LiCuInAlTe4 (I-4) by PET-MAD-S 1.6+D3(BJ) (machine-learned potential) -> shear modulus (Hill average) 16.42 GPa, Young's modulus (Hill average) 43.26 GPa, elastic constant C11 51.87 GPa, elastic constant C12 32.41 GPa, elastic constant C13 33.11 GPa, elastic constant C33 54.94 GPa
SnSiO4 (Cmmm) by LDA -> shear modulus (Hill average) 134.5 GPa, Young's modulus (Hill average) 343.9 GPa, Poisson's ratio (Hill average) 0.278, longitudinal speed of sound in a polycrystal 8.555 km/s, transverse speed of sound in a polycrystal 4.741 km/s
intermetallic YRhPtAu (Pmmm, No. 47) by PET-OMAD-S (machine-learned potential) -> shear modulus (Hill average) 68.19 GPa, Young's modulus (Hill average) 179.4 GPa, Poisson's ratio (Hill average) 0.315, longitudinal speed of sound in a polycrystal 4.200 km/s, transverse speed of sound in a polycrystal 2.181 km/s, elastic Debye temperature 283.2 K
Cs2Li4BiSb (Pmm2) by GGA-PBEsol -> shear modulus (Hill average) 9.86 GPa, Young's modulus (Hill average) 24.55 GPa, highest zone-centre vibration of the computed cell 386.6 cm⁻¹, energy of mixing from CsLi2Sb and CsLi2Bi in the Pmmn structure 0.770 meV/atom, Poisson's ratio (Hill average) 0.244, longitudinal speed of sound in a polycrystal 2.665 km/s
Ag2In2TeSe3 (C2) by SevenNet-0 (machine-learned potential) -> shear modulus (Hill average) 9.35 GPa, Young's modulus (Hill average) 26.00 GPa, highest zone-centre vibration of the computed cell 181.1 cm⁻¹, energy of mixing from AgInTe2 and AgInSe2 in the I-42d structure 3.070 meV/atom, Poisson's ratio (Hill average) 0.390, longitudinal speed of sound in a polycrystal 3.071 km/s
intermetallic W<sub>4</sub>Nb<sub>3</sub> (R-3m, No. 166) by PET-OMAD-S (machine-learned potential) -> shear modulus (Hill average) 78.85 GPa, Young's modulus (Hill average) 211.9 GPa, elastic constant C11 330.6 GPa, elastic constant C12 174.7 GPa, elastic constant C13 175.7 GPa, elastic constant C33 323.4 GPa
barium magnesium selenide BaMgSe<sub>2</sub> (Pmmn, No. 59) by PET-MAD-S 1.6 (machine-learned potential) -> shear modulus (Hill average) 22.52 GPa, Young's modulus (Hill average) 57.58 GPa, highest zone-centre vibration of the computed cell 293.9 cm⁻¹, Poisson's ratio (Hill average) 0.279, longitudinal speed of sound in a polycrystal 3.996 km/s, transverse speed of sound in a polycrystal 2.214 km/s
magnesium mercury zinc telluride Mg<sub>2</sub>HgZn<sub>3</sub>Te<sub>6</sub> (P3m1, No. 156) by MACE-MPA-0 (machine-learned potential) -> shear modulus (Hill average) 15.86 GPa, Young's modulus (Hill average) 41.94 GPa, elastic constant C11 61.95 GPa, elastic constant C12 31.43 GPa, elastic constant C13 23.69 GPa, elastic constant C33 72.40 GPa